Calculated properties

Compound	System	Functional	Remark	Result
Mg on Ru's site in amorphous Ru70Ta30	mean over sites	PBEsol on r²SCAN geometries	not checked against measurements; a learned potential made the glass; only 1 site gave a value; sites were chosen for an easy hop of the host's atom	solute–vacancy binding energy for an adjacent Ru vacancy (positive = attraction) 0.32 eV; Em into a neighbouring V_Ru 0.07 eV
Ta on Ru's site in amorphous Ru37Ta37N26	mean over sites	r2SCAN	not checked against measurements; a learned potential made the glass; only 1 site gave a value; sites were chosen for an easy hop of the host's atom	solute–vacancy binding energy for an adjacent Ru vacancy (positive = attraction) 0.11 eV
Li_Ru in a-Ru₇₀Ta₃₀	sample mean, one value per site	PBEsol on r²SCAN geometries	not checked against measurements; a learned potential made the glass; only 2 sites gave a value; sites were chosen for an easy hop of the host's atom	solute–vacancy binding energy for an adjacent Ru vacancy (positive = attraction) 0.07 eV; Em into a neighbouring V_Ru 0.09 eV
Re_Ru in a-Ru₈₀P₂₀	sample mean, one value per site	RPBE on r²SCAN geometries	not checked against measurements; a learned potential made the glass; sites were chosen for an easy hop of the host's atom	solute–vacancy binding energy for an adjacent Ru vacancy (positive = attraction) -0.06 eV; Em into a neighbouring V_Ru 1.07 eV
Ga_Ru in a-Ru₅₀Ti₅₀	sample mean, one value per site	PBEsol on r²SCAN geometries	not checked against measurements; a learned potential made the glass; sites were chosen for an easy hop of the host's atom	solute–vacancy binding energy for an adjacent Ru vacancy (positive = attraction) -0.07 eV; Em into a neighbouring V_Ru 0.45 eV
Ge on Ru's site in amorphous Ru70Ta30	mean over sites	r2SCAN	not checked against measurements; a learned potential made the glass; sites were chosen for an easy hop of the host's atom	solute–vacancy binding energy for an adjacent Ru vacancy (positive = attraction) 0.29 eV; Em into a neighbouring V_Ru 0.22 eV
Zr on Ru's site in amorphous Ru37Ta37N26	mean over sites	r2SCAN	not checked against measurements; a learned potential made the glass; only 1 site gave a value; sites were chosen for an easy hop of the host's atom	solute–vacancy binding energy for an adjacent Ru vacancy (positive = attraction) -0.25 eV